In3GaAl2As2P4 [Cm] by hybrid DFT (HSE06) -> mixing energy relative to In3GaAl2As6 and In3GaAl2P6 in the Cm structure 0.332 meV/atom